Within r2SCAN+D4, V_{Ag}⁰ (site 3 of 3) in tetragonal Ca₂Ag₄ZnGa₃ (P-4m2, #115) (30-atom supercell) is found to have a D(E) averaged from about 0.4 eV below to about 0.4 eV above EF of 0.443 states/eV per atom.